Formula; Space group; Case; Theory; Result; lab value
orthorhombic Bi₂S₂Se; Immm, #71; (010)-oriented surface, 8.3 Å film; N12-SX; theoretical smallest direct gap 1.414 eV; -
orthorhombic BiSbSe₃; Pmn2₁, #31; two-dimensional structure, 3 layers; r2SCAN+D3(BJ); cleavage energy 0.48 J/m²; -
orthorhombic ScSCl; Pmmn, #59; two-dimensional structure, 1 layer; TASK; ionization energy 7.24 eV; -
monoclinic FeTa₂O₆ (ferrous tantalate); C2/m, #12; (010)-oriented surface, 3.8 Å film; HSE06; magnetic moment 0.44 μB per atom; -
monoclinic Ga₄Al₄N₇As; Cm, #8; zinc substituting for aluminum (site 1 of 4), 1 in 8; r2SCAN; "lattice constant a 22.14 Å; lattice constant b 3.187 Å; lattice constant c 5.707 Å; mean distance from the doped site to its 4 nearest neighbours 2.020 Å; change in volume per atom 0.210 %"; -
beta-cristobalite silicon(IV) oxide; I4̄2d, #122; beryllium substituting for silicon, 1 in 16; r2SCANh; "theoretical widest gap near the Fermi level 5.130 eV; theoretical gap between filled and empty levels 1.895 eV; net spin moment of the cell 2 μB; largest spin moment on one atom 0.406 μB"; undoped SiO2 (phase not stated): band gap 9.0 eV (300 K)
Sr4Pt3Ga; Pmm2; neutral Sr vacancy (next to 6 Pt), 32-atom cell, from the pure elements; PBEsol; formation energy 3.26 eV; -
Ge2Sb4STe7; Cm; neutral S-on-Ge antisite (6-fold site), 42-atom cell; HISS+SOC; theoretical gap between filled and empty levels 0.115 eV; -
TiPtSe4; C2/m; sheet, 2 layers; optB88-vdW; electron affinity 5.01 eV; -
orthorhombic P (elemental phosphorus); Amm2, #38; neutral lattice vacancy (site 1 of 4), 24-atom cell, from the pure elements; MACE-MPA-0+D3(BJ) (machine-learned potential); formation energy 0.01 eV; -
tetragonal TiPt₂Cu; P4/mmm, #123; (110)-oriented surface, 6.8 Å film; optB88-vdW; work function 5.11 eV; -
cubic HfCrFeAl; F4̄3m, #216; -; LDA; magnetic moment 0.75 μB per atom; -
monoclinic SnGe; P2₁, #4; (100)-oriented surface, 12.6 Å film, hydrogen-capped; HSE06; ionization energy 5.03 eV; -
orthorhombic Ti₅Ru₆Al; Immm, #71; neutral carbon at an interstitial site, 24-atom cell; optB88-vdW; density of states within about 0.4 eV of the Fermi level 0.392 states/eV per atom; -
tetragonal FrAuI₂Cl; I4/mmm, #139; -; r2SCAN; volume 39.7 Å³ per atom; -
orthorhombic Fe₁₀GaSn₅; Immm, #71; -; PBEsol; formation energy 0.11 eV per atom; -